* Sc2GeI2 (R-3m): r2SCAN+rVV10 V/N 28 Å³ per atom
* In4SnBi4 (I4/m): r2SCAN+rVV10 V/N 29 Å³ per atom